Q: What does r²SCAN-D4//ωB97X-D3(BJ) give for the gas-phase abstraction reaction of Ga(C<sub>2</sub>H<sub>5</sub>)<sub>3</sub> with NH<sub>2</sub> to give Ga(CH<sub>3</sub>CH)(C<sub>2</sub>H<sub>5</sub>)<sub>2</sub> and NH<sub>3</sub>?
A: The enthalpy change from reactants to products at 298 K is -58.8 kJ mol⁻¹.

Q: What does ωB97M-V/SMD//B3LYP-D4 give for Si–O bond cleavage in Si(OSiH<sub>3</sub>)(OH)<sub>2</sub>-OSiH<sub>3</sub> (a cluster model of SiO<sub>2</sub>) by F⁻ in aqueous solution (no further explicit solvent waters, etchant at 1 M, associative pathway) (remark: this method missed its lab check; with so few waters the separated reactants lie too high, so the etchant seems too reactive)?
A: The Gibbs free energy of association of the separated reactants into the reactant complex at 25 °C is -38.8 kJ mol⁻¹, the relative Gibbs energy of TS1 (Si-F formation, 25 °C, separated reactants taken as zero) is -27.0 kJ mol⁻¹, the G(adduct intermediate) − G(separated reactants) at 25 °C is -53.2 kJ mol⁻¹, the Gibbs free energy of TS2 (Si–O bond cleavage) relative to the separated reactants at 25 °C is -10.2 kJ mol⁻¹ and the relative Gibbs energy of the post-reaction complex (25 °C, separated reactants as zero) is -33.6 kJ mol⁻¹.

Task: estimate the hybrid DFT (HSE06) result for an interstitial nitrogen atom (N<sub>i</sub>) in ordered Hf<sub>0.5</sub>Zr<sub>0.5</sub>O<sub>2</sub> (Pc, monoclinic) (M<sub>tot</sub> = 0 μ_B at q = +1, M<sub>tot</sub> = 1 μ_B at q = 0) (remark: one vibration describes it poorly; such values missed their lab check).
Answer: HR factor, q = +1, starting at the q = 0 geometry 26, effective phonon energy ħΩ in charge state +1, along the +1/0 configuration coordinate 65 meV and effective phonon energy ħΩ in charge state 0, along the +1/0 configuration coordinate 34 meV

Q: What does r²SCAN+rVV10 give for a surface O atom (bonded to O and 2 Hf; level with the adsorbate-free surface's top heavy atom; one of 2 alike) beside reacted F2 (split into 2 × F (on Hf)) on bare monoclinic HfO2(001) (coverage 0.95 per nm²) (remark: the surface is metastable, as it has a lower form; other products may be lower)?
A: The d_O-O is 1.48 angstrom, the minimum bond distance r<sub>min</sub>(O–Hf) is 2.09 angstrom and the distance from O to its farthest bonded Hf neighbor is 2.25 angstrom.